Mo(110)-(2×1) with 0.5 ML of O in threefold hollow sites, C atom (in C8H10O2Ru; bonded to O and Ru, and to 3 Mo of the surface) of reacted tricarbonyl(2,3-dimethylbutadiene)ruthenium (split into C8H10O2Ru (on Mo and O) and CO (on Mo)), coverage 0.89 per nm²; r2SCAN ΔSCF on r2SCAN+rVV10 geometries (remark: its lab check passed, but had no case like this; other products may be lower); EB(C 1s) (EF = 0, calibrated to one experimental line): 284.97 eV
gas-phase reaction MoOBr4 + SiH4 → Mo(O)HBr3 + SiH3Br; CCSD(T)//PBE0-D3(BJ) (remark: not checked against measurements); apparent enthalpy barrier of the single step at 298 K, relative to infinitely separated reactants: 78.3 kJ/mol
monoclinic gallium(III) oxide, W_Ga defect, in its lowest form at each charge; HSE (remark: not checked against measurements); change in charged-state formation energy at EF = VBM, q = +3, hydrostatic ΔV/V = -1.5%: 121 meV; change in charged-state formation energy at EF = VBM, q = +3, hydrostatic ΔV/V = +1.5%: -124 meV; change in defect formation energy at -2% biaxial strain in the (001) plane for charge state +3, with the Fermi level at the VBM: 144 meV; change in defect formation energy at +2% biaxial strain in the (001) plane for charge state +3, with the Fermi level at the VBM: 97 meV; strain-induced shift in formation energy for charge state q = +3 with EF at the valence band maximum, uniaxial stress along [100], ε = -1%: -34 meV; strain-induced shift in formation energy for charge state q = +3 with EF at the valence band maximum, uniaxial stress along [100], ε = +1%: 35 meV
gaseous VCl3(NHMe)⁺, singlet, cation of: trichloro(methylamido)vanadium; ωB97X-D3(BJ) (remark: the ion is at best metastable); largest chlorine–vanadium–nitrogen bond angle: 109 deg
originally adsorbate-free amorphous InGaZnO4 following oxygen-to-chlorine exchange (0.9 O removed per nm², 2 Cl added per O removed), reaction O(surface) + 2 HCl(g) → 2 Cl(surface) + H2O(g), 1.16 nm² cell; rev-vdW-DF2//r2SCAN+rVV10 (remark: not checked against measurements; one patch of a glass that a learned potential made); mean energy of reaction for building up this coverage from zero: -2.68 eV
the fcc Cu(001) / bcc Mo(001) junction, listed from the bottom up, matched at 8:5 surface cells, strained by up to 0.8%, each crystal's close-packed rows turned from the last one's by 18°; r²SCAN (remark: an idealized interface); interlayer distance between the lower Cu and the upper Mo: 1.17 Å; shortest Cu–Mo distance across the interface between the lower Cu and upper Mo slabs: 2.50 Å
gas-phase fragmentation of CHClBr⁺ to H⁺ and neutral CClBr; ωB97M-V//ωB97X-D3(BJ) (remark: not checked against measurements); ΔE_diss(0 K): 9.01 eV
pristine α-Al2O3(0001), N atom (in C2H6N; bonded to 2 C, and to Al of the surface) of the adsorbed product of the step SiMe2(NMe2)2 → SiMe2(NMe2)* + NMe2*, coverage 0.73 per nm²; r2SCAN ΔSCF on r2SCAN+rVV10 geometries (remark: not checked against measurements; the product may have lower forms); N 1s core-level binding energy minus that of N bonded to 2 C and one Si in SiMe2(NMe2)2(g): -2.02 eV; N 1s core-electron binding-energy shift excluding final-state effects, relative to N coordinated by 2 C and Si in gas-phase SiMe₂(NMe₂)₂: -1.19 eV; N 1s core-level shift due to final-state relaxation (reference: nitrogen attached to 2 C and one Si in an isolated SiMe2(NMe2)2 molecule): -0.83 eV